First-principles data

When the V_C–V_C center in diamond (C) (charge -1, spin 1/2, about Cs symmetry, nucleus: C with 4 C at 1.54 to 1.55 Å, 5.3 Å from the atom with the most spin, mean of 2 alike) is calculated with PBEsol on HSE06 geometries (remark: may be spin-contaminated), the isotropic ¹³C hyperfine coupling a is -13.7 MHz, the axial ¹³C hyperfine coupling b (A∥ = a + 2b) is -1.95 MHz and the net spin on the atom (in its Voronoi cell) is -0.015 electrons.